## CeNiP2O8 in No. 164
r2SCAN+U results
closest P–O contact distance: 1.53 Å
closest Ni–O contact distance: 2.03 Å
closest Ce–O contact distance: 2.39 Å

## GaIn8 in No. 139
r²SCAN results
d_NN(In–In): 3.20 Å
closest In–Ga contact distance: 3.22 Å